Formula	Space group	Theory	Result
NaSCN·2H2O	P-1, No. 2	r2SCAN+rVV10	mean atoms-in-molecules (AIM) charge on Na 0.89 e; mean atoms-in-molecules (AIM) charge on C 0.53 e; mean atoms-in-molecules (AIM) charge on O -1.25 e; mean atoms-in-molecules (AIM) charge on N -1.43 e; mean atoms-in-molecules (AIM) charge on H 0.60 e; mean atoms-in-molecules (AIM) charge on S 0.10 e
Sr3Nb2MoO9	P-3m1, No. 164	r2SCAN+U	mean atoms-in-molecules (AIM) charge on Sr 1.64 e; mean atoms-in-molecules (AIM) charge on Nb 2.67 e; mean atoms-in-molecules (AIM) charge on Mo 1.98 e; mean atoms-in-molecules (AIM) charge on O -1.36 e
Cs3ZnSn4	Pmmn	DFT (r2SCAN)	mean atoms-in-molecules (AIM) charge on Cs 0.71 e; mean atoms-in-molecules (AIM) charge on Zn -0.17 e; mean atoms-in-molecules (AIM) charge on Sn -0.49 e
Ta4Mo	I4/mmm, No. 139	DFT (r2SCAN)	mean atoms-in-molecules (AIM) charge on Ta 0.15 e; mean atoms-in-molecules (AIM) charge on Mo -0.58 e